Simulation summary

| Crystal | Case | Functional | Remark | Result |
|---|---|---|---|---|
| bare TiN(100) | reaction MoCl5 → MoCl4* + Cl* at a full inhibitor layer of diethyl disulfide (bound by Et2S2 → 2 C2H5S*; 2.8 per nm²), 1.78 nm² cell, gas at 10 Pa | transition-state theory on r2SCAN+rVV10 | not checked against measurements; from a constrained structure, not a true saddle; other bonds change too; the top may be a constrained point on the way into the layer; with estimated vibrations | log10 of the reverse rate constant in s⁻¹ at 400 °C 4.5 |
| aminated monoclinic HfO2(001), with 3.8 bridging NH2 and 3.8 bridging OH per nm² | reaction MoF6 → MoF5* + F*, 1.06 nm² cell | optB88-vdW//r2SCAN+rVV10 | r2SCAN+rVV10 missed its lab check on barriers; includes a surface proton's move; other bonds change too; the slab has a lower form | activation barrier from the adsorbed state 0.27 eV |
| (0001)-oriented β-Si$_3$N$_4$ surface exposing 6.0 Si-H sites/nm² and 6.0 NH sites/nm² | reaction N-H* + Hf(NMe2)4 → N-Hf(NMe2)3* + HNMe2 (Hf(NMe2)4 = tetrakis(dimethylamido)hafnium), 1.50 nm² cell | ωB97M-V//r2SCAN+rVV10 | r2SCAN+rVV10 missed its lab check on barriers | activation barrier from the adsorbed state 0.90 eV; energy of the transition state with respect to the separated reactants -0.13 eV |
| bare Ru(0001) | reaction HfCp2Me2 → C12H15Hf* + H* (by C-H scission; HfCp2Me2 = bis(cyclopentadienyl)dimethylhafnium) at a full inhibitor layer of (dimethylamino)trimethylsilane (bound by SiMe3(NMe2) → SiC5H14N* + ½ H2; 1.9 per nm²), less one molecule per cell,, 1.57 nm² cell | optB88-vdW//r2SCAN+rVV10 | not checked against measurements; no path to this product was searched; the inhibitors move aside, over an unknown barrier | reaction energy to the adsorbed products, relative to the separated reactants -1.83 eV |
| clean Cu(111) | reaction [C6H5N]H* + Al(iBu)3 → [C6H5N]Al(iBu)2* + isobutane (Al(iBu)3 = triisobutylaluminium) at a full inhibitor layer of aniline (bound by aniline → C6H6N* + ½ H2; 5.4 per nm²), 1.48 nm² cell | optB88-vdW//r2SCAN+rVV10 | not checked against measurements; a lower path may exist; from a constrained structure, not a true saddle | energy of the transition state with respect to the separated reactants 6.07 eV; activation barrier from the adsorbed state 7.01 eV |
| amorphous SiO$_2$ with 4.1 OH per 100 Å² of surface | reaction O-H* + RuCpEt(CO)2 → O-RuEt(CO)2* + CpH (RuCpEt(CO)2 = dicarbonyl(cyclopentadienyl)(ethyl)ruthenium) at a full inhibitor layer of bis(dimethylamino)dimethylsilane (bound by SiMe2(NMe2)2 + H* → SiC4H12N* + C2H7N; 2.1 per nm²), 1.45 nm² cell, gas at 10 Pa | transition-state theory on HSE06-D3(BJ)//r2SCAN+rVV10 | not checked against measurements; an unconfirmed saddle; one patch of a glass that a learned potential made; the separated products may be too high; the slab has a lower form; with estimated vibrations | log10 of the net rate per site in s⁻¹ at 150 °C, for this reaction in the absence of competing ones -23.6; log10 of the net rate per site in s⁻¹ at 250 °C, for this reaction in the absence of competing ones -19.5; log10 of the net rate per site in s⁻¹ at 350 °C, for this reaction in the absence of competing ones -16.6 |
| clean Mo(110) | reaction Ta(NtBu)(NMe2)3 → Ta(NtBu)(NMe2)2* + NMe2* (Ta(NtBu)(NMe2)3 = (tert-butylimido)tris(dimethylamido)tantalum) at a full inhibitor layer of butanethiol (bound by BuSH → C4H9S* + ½ H2; 5.9 per nm²), less one molecule per cell,, 1.54 nm² cell, gas at 10 Pa | transition-state theory on optB88-vdW//r2SCAN+rVV10 | not checked against measurements; from a constrained structure, not a true saddle; its electronic state is in doubt; the inhibitors move aside, over an unknown barrier; with estimated vibrations | base-10 logarithm of the unimolecular rate constant from the adsorbed state in s⁻¹ at 250 °C -48.1 |
| clean W(110) | (cyclopentadienyl)tris(dimethylamido)hafnium adsorbed on a full inhibitor layer of aniline (bound by aniline → C6H6N* + ½ H2; 2.7 per nm²), 1.48 nm² cell, gas at 10 Pa | transition-state theory on optB88-vdW//r2SCAN+rVV10 | not checked against measurements; with estimated vibrations | log10 of the fractional coverage of physisorbed or chemisorbed intact molecules in equilibrium with the gas at 250 °C, not counting reactions -5.3 |
| amorphous Al$_2$O$_3$ with 7.2 OH per 100 Å² of surface | reaction O-H* + MoCl5 → O-MoCl4* + HCl at a full inhibitor layer of phenylphosphonic acid (bound by PhPO3H2 + OH* → PC6H6O3* + H2O; 3.6 per nm²), 1.11 nm² cell, gas at 10 Pa | transition-state theory on optB88-vdW//r2SCAN+rVV10 | not checked against measurements; a higher saddle may lie on the way; one patch of a glass that a learned potential made; other bonds change too; the slab has a lower form; with estimated vibrations | log10 of the net rate per site in s⁻¹ at 250 °C, for this reaction in the absence of competing ones -29.1; log10 of the net rate per site in s⁻¹ at 400 °C, for this reaction in the absence of competing ones -23.2; log10 of the net rate per site in s⁻¹ at 550 °C, for this reaction in the absence of competing ones -19.3 |
| bare cubic TaN(100), distorted | reaction [C2H3O2]* + MoO2Cl2 → Cl* + [C2H3O2]MoO2Cl* at a full inhibitor layer of acetic acid (bound by AcOH → C2H3O2* + ½ H2; 5.2 per nm²), 1.54 nm² cell, gas at 10 Pa | transition-state theory on r2SCAN+rVV10 | not checked against measurements; an unconfirmed saddle; in the adsorbed product the ligand only bridges to the surface; its electronic state is in doubt; the ideal slab's distortion is peculiar to this cell; with estimated vibrations | log10 of the reverse rate constant in s⁻¹ at 400 °C 8.1 |
| amorphous MoO$_3$ with 4.1 OH/nm² (model of the native oxide on Mo) | reaction Mo(C6H6)2 → C12H11Mo* + H* (by C-H scission, and then H2O leaves to the gas, taking the surface's OH with it), 1.46 nm² cell | HSE06-D3(BJ)//r2SCAN+rVV10 | not checked against measurements; a structure isn't fully relaxed; its electronic state is in doubt; one patch of a glass that a learned potential made; other bonds change too; the path was followed in a higher electronic state | adsorbed-product state energy with respect to the isolated reactants (with annealing of the surface) -1.36 eV; ΔE$_{des}$ (gaseous product) 0.49 eV |
| clean Co(0001) | reaction [C6H5N]H* + CoCp(CO)2 → [C6H5N]Co(CO)2* + CpH (CoCp(CO)2 = dicarbonyl(cyclopentadienyl)cobalt) at a full inhibitor layer of aniline (bound by aniline → C6H6N* + ½ H2; 2.0 per nm²), 1.47 nm² cell, gas at 10 Pa | transition-state theory on r2SCAN+rVV10 | not checked against measurements; with estimated vibrations | log10 of the net rate per site in s⁻¹ at 150 °C, for this reaction in the absence of competing ones -3.4; log10 of the net rate per site in s⁻¹ at 250 °C, for this reaction in the absence of competing ones -3.1; log10 of the net rate per site in s⁻¹ at 350 °C, for this reaction in the absence of competing ones -2.8 |
| clean NiAl (110) facet | reaction Hf(MeCp)2Me(OMe) → C14H19HfO* + H* (by C-H scission; Hf(MeCp)2Me(OMe) = methoxo(methyl)bis(methylcyclopentadienyl)hafnium), 0.92 nm² cell | optB88-vdW//r2SCAN+rVV10 | not checked against measurements | reaction energy to the adsorbed products, relative to the separated reactants -0.87 eV |